First-principles data

tetragonal Fe₄Ni₅(100) surface (space group I4/mmm), t_film = 3.8 Å by EAM (force field) → specific surface energy 2.02 J/m²
B4PAsSb2 (space group R3m), (11-20) surface, 3.5 Å film by PBEsol → calculated band gap 1.14 eV
monoclinic NbV₃Cu₈ (space group C2/m) by BEEF-vdW → calculated band gap 0.00 eV
orthorhombic TaNbMo₂S₈ (space group Pmm2), point defect V_Mo⁰ (site 1 of 2), 24-atom supercell, referenced to the pure elements by rev-vdW-DF2 (remark: doubtful: it includes the strain energy of another functional's geometry) → formation energy 6.31 eV
monoclinic Ti₄Ta₄W₃(110) surface (space group C2/m), t_film = 13.4 Å by GAM → density of states within about 0.2 eV of the Fermi energy 1.202 states/eV per atom
rhombohedral LaZr₄Se₈ (space group R3̄m), point defect Br_Se (3-fold site), on 1 of 16 sublattice sites by r2SCAN → density of states within about 0.4 eV of the Fermi energy 0.481 states/eV per atom
tetragonal Mg₂HgZn₂Se₅(100) surface (space group I4̄m2), t_film = 8.3 Å by HSEsol → electron affinity χ 3.92 eV
Cd3AsI3 (space group Pm), Ge substituting for As, 1 in 4 by AM05 → calculated widest DOS gap near the Fermi level EF 0.560 eV, calculated energy of the lowest unoccupied state relative to the highest occupied state 0.000 eV
tetragonal magnesium sulphide(100) surface (space group P4₂/mnm), t_film = 10.2 Å by LDA → calculated lowest direct bandgap 3.543 eV
triclinic CoNiV₄Se₈ (space group P1̄) by PBEsol (remark: doubtful: the average over energy may be far from the value at the Fermi level itself, and can even change the other way) → density of states within about 0.4 eV of the Fermi energy 0.748 states/eV per atom
orthorhombic CaPtGe (space group Imm2) by PBEsol → formation energy -0.92 eV/atom
hexagonal KZnAs (space group P6̄m2), point defect P_As, on 1 of 12 sublattice sites by HISS+SOC → calculated widest DOS gap near the Fermi level EF 1.364 eV, calculated energy of the lowest unoccupied state relative to the highest occupied state 1.364 eV